Simulation summary

When W substituting for V in V3Co in Pm-3n (1 in 24) is calculated with DFT-HSE06, the density of states N(E) averaged over approximately EF ± 0.4 eV is 0.613 states/eV per atom.
When a neutral Cd-on-Te antisite defect (site 1 of 2) in Cd6 S1 Se2 Te3 in No. 115 (24-atom cell, from the pure elements) is calculated with mBEEF (remark: doubtful: it includes the strain energy of another functional's geometry), the energy of formation is 3.29 eV.
We ran DFT-PBEsol on a Rh atom occupying a Pt lattice site (next to 4 Cu and 8 Pt) in Cu1 Pt6 Sb1 in No. 123 (1 in 24) and found that its density of states N(E) averaged over approximately EF ± 0.4 eV is 0.748 states/eV per atom.
We ran DFT-HSE06 on Al2 Ni1 Sr1 (11-20) in No. 166 (6.3 Å film) (remark: doubtful: it includes the strain energy of another functional's geometry) and found that its surface energy per unit area is 1.10 J/m2.